First-principles data

crystal  space group  case  method  remark  result
Li2BaSnO4  I-42m  -  PBEsol  without LO-TO splitting  ω_max(Γ) 615 cm^-1
Sc4Pt2PdNi  R-3m  at 8 GPa  r2SCAN  -  atomic volume 16.4 Å³ per atom
NaLiRaSnS4  I-4  on the lattice of NaLiRaSnSe4  PBEsol  -  median photon energy of the optical transitions 5.570 eV
MoPd7  I4/mmm  -1.5% biaxial strain in the (100) plane  OFR2  -  near-Fermi-level density of states (DOS, window half-width ≈ 0.2 eV) 0.909 states/eV per atom
YRu12B6  R-3m  -  HSE06  -  computed energy band gap 0.00 eV
YAlCl6  C2  -  PET-OMat-S+D3(BJ) (machine-learned potential)  -  atomic volume 26.0 Å³ per atom
Ca2Pb3O8  C2/m  -  PBEsol  -  ΔE_f -1.65 eV/atom
Zr4SnS10  C2/m  -  rev-vdW-DF2  -  ΔE_f -1.45 eV/atom
Hf2Ag2ZnF14  C2/m  -  PBEsol  -  computed energy band gap 0.27 eV
BaCaV2O7  C2  -  HSE06  -  elastic Debye temperature θ_D 344.1 K
Ba2SnI6  R-3m  -  rev-vdW-DF2  -  ΔE_f -1.64 eV/atom
Ta8Cd  I4/mmm  -  r2SCAN  -  computed energy band gap 0.00 eV
Au5Li  P-62m  -  PET-OMat-S (machine-learned potential)  -  lowest optical phonon frequency at Γ (imaginary shown as negative) 44.77 cm^-1
Heusler TaCo2Al  -  -1% biaxial strain in the (110) plane  PBEsol+DMFT  -  largest long-lived d-shell local moment in the paramagnetic state 0.455 Bohr magnetons; largest unscreened (instantaneous) d-shell local moment 1.443 Bohr magnetons; ratio of the quasiparticle effective mass to the band mass 1.802
MnFe8Ni3  Pmmm  at 2.5 GPa  PBEsol+DMFT  -  largest long-lived d-shell local moment in the paramagnetic state 3.271 Bohr magnetons; largest unscreened (instantaneous) d-shell local moment 3.499 Bohr magnetons
2H-niobium diselenide  P63/mmc  -  rev-vdW-DF2  doubtful: a label or description may not fit the structure that was computed  near-Fermi-level density of states (DOS, window half-width ≈ 0.2 eV) 0.970 states/eV per atom; total energy relative to the octahedrally coordinated 1T polytype -18.39 meV/atom